With HISS, we obtain for an O vacancy near the Si(001)/SiO2 boundary (model no. 3) (0.9 Å into the Si from interface 1, total charge 0, reaction: Si-Si + H2O → Si-OH + H-Si) (remark: one path at one site in one model; the bonds that change differ from those named; the reactants have a lower arrangement; not checked against measurements) an E_a,fwd of 0.30 eV and an energy difference between final and initial states, E_f − E_i of -1.31 eV.
With r2SCAN with semicore states, we obtain for an O atom (bonded to 1 In and 1 Ga at 1.79 to 2.01 Å) in amorphous In-Ga-Zn oxide (In:Ga:Zn = 2:3:1) (defect-free, quenched sample 6) (remark: such values missed their lab check; a learned potential made the glass) a C_Q(¹⁷O) of -6.38 MHz.